Simulation summary

Sc2CuAu in P4/mmm by DFT-r2SCAN (remark: doubtful: the cell and its end members may not have kept one structure) => energy of mixing from ScAu and ScCu in the Pm-3m structure -2.521 meV/atom
Sc4CuAu3 intermetallic in No. 229 by DFT-PBEsol (remark: doubtful: the cell and its end members may not have kept one structure) => energy of mixing from ScAu and ScCu in the Pm-3m structure 0.956 meV/atom
Sc4Cu3Au intermetallic in No. 229 by DFT-r2SCAN (remark: doubtful: the cell and its end members may not have kept one structure) => energy of mixing from ScAu and ScCu in the Pm-3m structure -0.154 meV/atom